Simulation summary

compound, symmetry, system, method, remark, ¹⁷O nuclear quadrupole coupling e²Qq/h [MHz]
hafnium(IV) oxide, Pca21, "substitutional Si impurity at the Hf site neighboring an O vacancy, charge -3, spin 1/2, on the O site with 3 Hf at a mean 2.10 Å, about C1 symmetry, nucleus: O with 3 Hf at 2.06 to 2.11 Å, 2.93 Å from the atom with the most spin", DD-PBE0 on HSE06 geometries, "the electron may be partly the host's own; the sign means little, as η is near 1", 1.76